DFT results

crystal  space group  case  theory  remark  result
tetragonal La$_2$MnAlO$_6$  P4/mmm  -  PBE  doubtful  net magnetic moment 0.35 μB/atom
tetragonal Pb$_2$GaSbO$_6$  P4/mmm  (100) biaxial strain, ε = +1%  PBE  -  volume 13.2 Å³/atom